Within HSE06, orthorhombic Mn2PtAl3 (No. 47) (all spins aligned parallel) is found to have a net magnetic moment μ of 1.1 μ_B/atom.